Calculated properties

formula & symmetry & theory & magnetic moment per atom [μ_B/atom] \\
\hline
AuMnPd$_{6}$ & P4/mmm & r²SCAN & 0.0 \\